binary-encounter-Bethe (BEB) theory on Hartree-Fock orbitals with an ωB97M-V threshold gives gaseous GaMe3(OMe2) (name: (dimethyl ether)trimethylgallium) (remark: this method missed its lab check) a total electron ionization (EI) cross-section maximum of 19.5 Å².

PBEsol ΔSCF on r2SCAN geometries predicts that an Y dopant on a Hf site neighboring a N dopant on an O site in HfZrO4 in Pc, No. 7 (polar orthorhombic phase, Hf and Zr in alternate (001) planes, charge 0, on the O site with 2 Zr at 2.04 to 2.16 Å and 1 Hf at 2.13 Å, atom: N with 1 O at 1.54 Å, 2 Zr at 2.14 to 2.15 Å, 1 Y at 2.40 Å and 1 Hf at 2.84 Å, part of the defect) (remark: such values missed their lab check) has a N 1s core-level shift with respect to N_O in the -1 charge state of 2.28 eV.